Calculated properties

Task: estimate the r²SCAN result for hexagonal Na4Pt3Bi2 (space group No. 189).
Answer: magnetic moment 0.00 μB/atom

Q: What does HSE06+D3 give for rhombohedral LuGeSe3 (space group No. 148)?
A: The magnetic moment is 0.00 μB/atom.

Task: estimate the r2SCAN+rVV10 result for hexagonal Zr5Bi3S (space group No. 193).
Answer: magnetic moment 0.00 μB/atom

Task: estimate the r²SCAN result for tetragonal AgZnF4 (space group No. 84) (remark: the magnetic order is undecided).
Answer: magnetic moment 0.17 μB/atom

Q: What does r²SCAN give for trigonal Nb4Mo10P7S14 (space group No. 150)?
A: The magnetic moment is 0.00 μB/atom.

Q: What does r²SCAN give for rhombohedral CaCu4S3 (space group No. 166)?
A: The magnetic moment is 0.00 μB/atom.

Task: estimate the r2SCAN+rVV10 result for tetragonal NaSr2La5Zn16Al8 (space group No. 123) (remark: the magnetic order is undecided).
Answer: magnetic moment 0.02 μB/atom

Q: What does r2SCAN+rVV10 give for CsTh2AsP2 (space group P-3m1)?
A: The magnetic moment is 0.00 μB/atom.

Task: estimate the r²SCAN result for cubic HfRh3 (space group No. 221).
Answer: magnetic moment 0.00 μB/atom

Task: estimate the r²SCAN result for trigonal TiB2 (space group No. 164).
Answer: magnetic moment 0.00 μB/atom

Q: What does r²SCAN give for rhombohedral Zr4Mn3Fe3Ni2 (space group No. 166) (remark: the magnetic order is undecided)?
A: The magnetic moment is 1.14 μB/atom.

Q: What does r2SCAN+U give for orthorhombic Ba4Sr2Mg2MnHfMo2O18 (space group No. 71)?
A: The magnetic moment is 0.00 μB/atom.